According to DFT (r2SCAN), a pair made of carbon substituting for oxygen and silicon substituting for hafnium in monoclinic HfO₂ (P2₁/c) (remark: C_O–Si_Hf(+6) has rearranged away from the named sites; C_O–Si_Hf(+6) may not be converged; the host may rearrange around C_O(+6); C_O(+6) may not be converged) has a pair binding energy (positive if bound) for C_O⁶⁺ + Si_Hf⁰ -> (C_O-Si_Hf)⁶⁺ of 2.51 eV.